DFT (r2SCAN) gives Pd₄SbTe in Cmc2₁ a states at the Fermi level of 0.35 per eV per atom.
DFT (r2SCAN) gives Sr₃MgIr₈ in R3m a states at the Fermi level of 0.74 per eV per atom.
DFT (r2SCAN) gives Pa2Ru6P in Fm-3m a states at the Fermi level of 0.48 per eV per atom.
DFT (r2SCAN) gives VW in Imma a states at the Fermi level of 0.83 per eV per atom.